Computed values

* CdMgS₂ (space group #156): DFT-PBEsol ρ_calc 3.523 g/cc, avg. NN distance rNN 2.469 Å, unit cell dimension a 4.076 Å, lattice parameter c 6.578 Å, mean Mg-site bond distance (CN = 4) 2.458 Å